Within DFT-r2SCAN, AlAs [F-43m, No. 216] (tensile loading in the [100] direction, uniaxial stress state) is found to have an E (small strain) of 81 GPa. TaN [P-6m2, No. 187] (WC structure, under uniaxial tensile stress along [10-11]) was studied in DFT-r2SCAN, where its E (small strain) equals 591 GPa.